When Ti4Ni4GeSi3 [Pm, monoclinic] (+1% uniaxial strain along [100]) is calculated with LDA, the electronic density of states near the Fermi level (within about 0.4 eV) is 0.534 states/eV per atom.